First-principles data

PBE+D3(BJ) run on SrH4O3 in Pmc21, orthorhombic finished: calculated E_g = 4.5 eV
PBE run on ordered Cd0.2Hg0.8S in I-4m2, tetragonal finished: calculated E_g = 0.0 eV
HSE06 run on MgPbSSe(11-20) surface in R3m, rhombohedral, slab thickness = 4.0 Å finished: calculated E_g = 3.3 eV
r2SCAN run on InGa3PBi3 in R3m finished: calculated E_g = 0.0 eV
PBEsol run on vacancy-ordered double perovskite rubidium hexabromostannate(IV) finished: calculated E_g = 1.1 eV
r2SCAN run on Li2Sn5(100) surface in P4/mbm, tetragonal, slab thickness = 10.2 Å finished: calculated E_g = 0.0 eV
BLYP run on Al2NP in P3m1, (11-20) surface, 7.0 Å film finished: calculated E_g = 1.5 eV
PBEsol run on NiP in Pbca, (010) surface, 6.9 Å film finished: calculated E_g = 0.0 eV
B3LYP run on SeS11 in C2, monoclinic finished: calculated E_g = 3.0 eV
PBEsol run on zirconium orthogermanate (ZrGeO4) in I41/a, tetragonal, (001)-oriented surface, slab thickness = 10.5 Å finished: calculated E_g = 3.8 eV
HSEsol run on baddeleyite-type TiO2 in P21/c, (100) surface, 9.4 Å film finished: calculated E_g = 3.8 eV [observed: bulk TiO2 (phase not stated): band gap = 3.2 eV (bulk)]
LDA run on AlBN2 in R3m, (11-20) surface, 7.2 Å film finished: calculated E_g = 1.9 eV